Simulation summary

[transition-state theory on r2SCAN+rVV10] amorphous Ta2O5 with 4.7 OH/nm², reaction O-H* + Hf(MeCp)2Me2 → O-Hf(MeCp)2Me* + CH4 (Hf(MeCp)2Me2 = dimethylbis(methylcyclopentadienyl)hafnium), A = 1.27 nm², P = 10 Pa (remark: this method missed its lab check on sticking probabilities; one patch of a glass that a learned potential made; the saddle covers only part of the step; the slab has a lower form): common logarithm of the net per-site reaction rate in s⁻¹ at 150 °C, competition from other reactions ignored = 4.1, common logarithm of the net per-site reaction rate in s⁻¹ at 250 °C, competition from other reactions ignored = 4.1, common logarithm of the net per-site reaction rate in s⁻¹ at 350 °C, competition from other reactions ignored = 4.0, common logarithm of the net per-site reaction rate in s⁻¹ at 450 °C, competition from other reactions ignored = 4.0
[r2SCAN+rVV10] vacancy-compensated Ca-doped HfO2 (monoclinic, P21/c) with 3.12% Ca on cation sites and 1.56% vacancies on O sites, in-plane lattice fixed to the polar phase's (111) plane at 0% biaxial strain, most stable orientation of this phase, one Hf31CaO63 special quasirandom structure (remark: not checked against measurements; the monoclinic phase is strongly distorted): ΔE relative to the polar Pca2_1 film = 48.2 meV per formula unit
[ωB97M(2) with measured sublimation enthalpies and rev-vdW-DF2's formation energy of the solid] reaction TiCpCl3(g) + 2 SiH3CH3(g) → TiSi2(s) + 7/5 CpH(g) + 14/5 H2(g) + 3 HCl(g) (remark: the same calculation in ωB97M-V missed its lab check): enthalpy change of the reaction at 298 K = 4.24 eV
[HSE06 hybrid DFT] cubic boron arsenide (F-43m, no. 216), N_i center (remark: a lower state may be missing; this method missed its lab check): q_max (stable charge states) = 1 e, lowest stable charge state = -1 e
[harmonic transition-state theory on r2SCAN+rVV10//rev-vdW-DF2] dissociation of adsorbed cyclo[C(CHCH)CHCHCHCH] into cyclo[C(CHCH)CCHCHCH]* and H* on Rh(211) (remark: the same calculation in rev-vdW-DF2 missed its lab check on barriers; the slab's lower magnetic state isn't used): log10 of the forward rate constant in s⁻¹ at 200 °C = 9.7, log10 of the forward rate constant in s⁻¹ at 300 °C = 10.4, log10 of the forward rate constant in s⁻¹ at 400 °C = 10.8, log10 k_b (s⁻¹ per site, unit coverages) at 300 °C = 6.5
[DFT-LDA] planar-constrained hexagonal h-AlN with 33.3% of the cations replaced by Ga, unstressed, disorder represented by a single Al32Ga16N48 quasirandom cell (remark: not checked against measurements): energy above the wurtzite phase = 322.1 meV per formula unit
[binary-encounter-Bethe (BEB) theory on Hartree-Fock orbitals with an ωB97M-V threshold] gaseous Te(vinyl)2, name: divinyltellurium (remark: not checked against measurements): electron collisional ionisation rate coefficient in a Maxwellian plasma with kT_e = 2 eV = 1e-15 m³/s, electron collisional ionisation rate coefficient in a Maxwellian plasma with kT_e = 3 eV = 5.8e-15 m³/s, electron collisional ionisation rate coefficient in a Maxwellian plasma with kT_e = 5 eV = 2.9e-14 m³/s, electron collisional ionisation rate coefficient in a Maxwellian plasma with kT_e = 10 eV = 1.2e-13 m³/s
[r2SCAN+rVV10] antipolar Pbca phase of ZrO2 with Y substituted on 6.25% of the cation sites and 1.56% of the O sites vacant for charge compensation, in-plane lattice fixed to the polar phase's (111) plane at +1% biaxial strain, most stable orientation of this phase, one Zr30Y2O63 special quasirandom structure: Y effective coordination number = 6.4, average bond distance of Y to its bonded neighbors = 2.270 Å, Zr effective coordination number = 6.7, average bond distance of Zr to its bonded neighbors = 2.154 Å, O effective coordination number = 3.4, average bond distance of O to its bonded neighbors = 2.157 Å
[scalar-relativistic ωB97M-V] pair of neutral V and Au atoms in vacuum, lowest state found, referenced to the free atoms (remark: not checked against measurements): V(r = 1.3 Å) = 39.58 eV, V(r = 1.4 Å) = 25.34 eV, V(r = 1.5 Å) = 16.12 eV, V(r = 1.6 Å) = 9.906 eV, V(r = 1.8 Å) = 2.912 eV, V(r = 2 Å) = -0.260 eV
[ωB97M-V//ωB97X-D3(BJ)] the gas-phase ligand exchange WF6 + BCl3 → WClF5 + BCl2F: ratio of the Eckart tunneling-corrected to the uncorrected rate constant for the highest TS at 100 °C = 1, ratio of the Eckart tunneling-corrected to the uncorrected rate constant for the highest TS at 200 °C = 1, ratio of the Eckart tunneling-corrected to the uncorrected rate constant for the highest TS at 300 °C = 1, ratio of the Eckart tunneling-corrected to the uncorrected rate constant for the highest TS at 400 °C = 1
[transition-state theory on HSE06-D3(BJ)//r2SCAN+rVV10] methylated a-SiO2 representing SiOCH, with surface densities of 2.8 nm⁻² for Si-CH3 and 1.4 nm⁻² for OH, 1,3-diisopropylimidazol-2-ylidene adsorbed, 1.45 nm² supercell (remark: not checked against measurements; one patch of a glass that a learned potential made; the slab may have a lower form): activation energy of non-dissociative desorption at 250 °C (Arrhenius) = 0.86 eV, log10 k_des (k_des in s⁻¹) for desorption of the intact molecule at 150 °C = 8.3, log10 k_des (k_des in s⁻¹) for desorption of the intact molecule at 250 °C = 10.3, log10 k_des (k_des in s⁻¹) for desorption of the intact molecule at 350 °C = 11.6, log10 k_des (k_des in s⁻¹) for desorption of the intact molecule at 450 °C = 12.5
[B3LYP-D4/C-PCM with no outer waters] aqueous species Fe(C10H12N2O8)(H2O)⁻, pentagonal bipyramidal, sextet, ligand bound by 2 amine N and 4 carboxyl O; ligand, in any protonation state: ethylenediaminetetraacetate (remark: a ligand is largely a radical, so the oxidation state is only formal): shortest distance from Fe to a coordinated carboxyl O atom = 1.985 Å, length of the longest iron–carboxyl oxygen bond = 2.110 Å, bond length d(Fe–N) to the amine donor = 2.347 Å, d(Fe–OH2) = 2.218 Å
[r2SCAN ΔSCF on HSE06 geometries] (001)Ge/GeO2 structure (model no. 2), mean line of the regular Ge atoms inside the amorphous GeO2 in a stack (remark: one small model of the interface; includes this model's interface dipole): Ge 2p binding energy shift relative to the average inside the Ge layer = 2.20 eV
[r2SCAN-D4//ωB97X-D3(BJ)] the gas-phase dissociative ionization e⁻ + IrCp(chd) → IrCp⁺ + chd + 2 e⁻, chd: 1,3-cyclohexadiene (remark: not checked against measurements): minimum energy thermochemically required for the reaction at 0 K = 11.42 eV
[rev-vdW-DF2] CH3 adsorbed on Mo(110) precovered with 7.1 F per nm², 1.12 nm² cell (remark: this method missed its lab check on clean surfaces; the layer rearranges into a higher form than its reference, and a lower one may exist): binding energy to the surface (negative if bound) = -2.23 eV, ΔE_ads relative to the clean surface (positive = weaker adsorption) = 0.45 eV
[ωB97M-V//ωB97X-D3(BJ)] Cl⁺ elimination from SbCl2(NCO)⁺ in vacuum to yield SbCl(NCO) (remark: not checked against measurements): dissociation energy at 0 K = 6.12 eV
[r2SCAN meta-GGA] sapphire (alumina), (H_i–F_O) defect complex, in the q = 0 charge state (remark: such values missed their lab check): initial-state O 1s BE shift vs. the perfect crystal (avg. of 3 atoms, 2.9 Å from defect center) = -0.13 eV, initial-state chemical shift of the oxygen 1s binding energy for one atom 3.0 Å from the centre of the defect, referenced to the perfect lattice = -0.12 eV
[ωB97M-V//ωB97X-D3(BJ)] gas-phase dissociation TeMeBr⁺ → TeBr⁺ + CH3 (remark: not checked against measurements): dissociation energy at 0 K = 2.69 eV
[r2SCAN+rVV10] initially clean Al(100) after adsorption of 0.8 Cl atoms per nm², 1.27 nm² surface cell (remark: from a provisional projection): ⟨ICOHP⟩ of intact Al–Al back bonds, before modification, surface Al sites taking up 1 added Cl = -2.06 eV, final-state average ICOHP of the unbroken back bonds to Al of surface Al atoms having 1 added Cl neighbors = -1.85 eV
[HSE06 hybrid DFT] amorphous Al2O3 on amorphous InGaZn4O7, O atom (bonded to 2 Al at 1.75 to 1.84 Å and 2 Zn at 2.01 to 2.12 Å; 0.1 Å into the amorphous Al2O3 from the interface) in a stack (remark: one small model of the interface): IAO partial charge on O in the ground state = -1.08 e
[r2SCAN meta-GGA] zinc-blende GaAs (F-43m), Te on As's site, charge +1: radial distance R of the 4 nearest Ga atoms from Te = 2.69 Å, Te–Ga stretching force constant for the 4 nearest Ga neighbors = 3.8 eV/Å²
[ωB97M-V/SMD//B3LYP-D4] reaction of HCl with Al(OH)2(H2O)–NHAl(OH)2(H2O) (model compound for AlN) that cleaves the Al–N linkage in aqueous solution, pathway with the new ligand coordinating to the metal first, 3 additional explicit waters, preformed etchant complex at 1 mol/L (remark: this method missed its lab check; the metal has fewer neighbors than in many solids, so may react far more easily than its film; the metal may hold too few waters; ωB97M-V's barriers on metals are below measured ones; forms with a further bridge, which can be much lower, were left out): gas-phase ΔE_el part of the activation Gibbs energy at 25 °C = 32.0 kJ/mol, continuum solvation contribution to ΔG‡ at 25 °C = 37.5 kJ/mol, zero-point correction to the Gibbs free energy barrier at 25 °C = -13.1 kJ/mol, thermal enthalpy part of the Gibbs energy barrier at 25 °C = 1.8 kJ/mol, -TΔS term in the Gibbs free energy barrier at 25 °C = -4.2 kJ/mol
[r2SCAN+rVV10] Pt(001)/w-AlN(0001)/Pt(001) capacitor in short circuit, 8-cation-plane slab, fcc Pt epitaxially strained to the slab, atomically abrupt contacts, no domain walls (remark: not checked against measurements): out-of-plane E-field in the film (negative if depolarizing) = 1.0 MV/cm
[r2SCAN ΔSCF] amorphous indium gallium zinc oxide with an atomic ratio of In:Ga:Zn = 1:1:2, O atom (of those within 4 Å) whose 1s level changes most at an O vacancy (charge +2) (remark: not checked against measurements; a learned potential made the glass; without the cell's charged background, about 0.2 eV higher per unit of positive charge; some sites aren't minima in HSE06; most sites include a lasting rearrangement of the glass): average O 1s binding energy shift of 19 sites with respect to the O average in the defect-free film = 0.26 eV, minimum ΔE_B(O 1s) over 19 sites, referenced to the mean for O in the defect-free film = -0.94 eV, O 1s chemical shift with respect to the average O 1s binding energy in the defect-free film, highest of 19 sites = 1.07 eV, average O 1s BE shift for the 3 sites with 1 Ga and 3 Zn nearest neighbors (vs. the O mean in the defect-free film) = 0.88 eV, site-averaged O 1s CLS in 1 In + 1 Ga + 2 Zn coordination (5 sites, site BE minus mean O BE in the defect-free film) = 0.30 eV